Calculated properties

rMS-RPBEl run on tetragonal Sc₃AgIn₂ (110) (P4/mmm), 9.5 Å thin film (remark: doubtful: it includes the strain energy of another functional's geometry) finished: surface energy per unit area = 1.05 J/m²